First-principles data

| Compound | Case | Method | Remark | Hf 4f7/2 relative binding energy (substrate line set to zero) [eV] | Initial-state component of the Hf 4f7/2 binding energy shift with respect to the substrate line [eV] | Relaxation contribution to the Hf 4f7/2 chemical shift with respect to the substrate peak [eV] |
|---|---|---|---|---|---|---|
| surface-fluorinated monoclinic HfO$_{2}$(001) bearing 7.6 bridging fluorine atoms per square nanometer | surface Hf atom (bonded to 4 O and 2 F, and to F of the adsorbate; 1.5 Å below the adsorbate-free surface's top heavy atom) beside reacted NF3 (split into NO (with O from the slab, with no bond to the surface) and 3 × F (on Hf)), adsorption density 0.95 nm⁻² | r2SCAN ΔSCF on r2SCAN+rVV10 geometries | its lab check passed, but had no case like this; one of several forms of this termination; the surface is metastable, as it has a lower form; other products may be lower; less sure for a transition metal in a compound | 1.00 | 0.71 | 0.29 |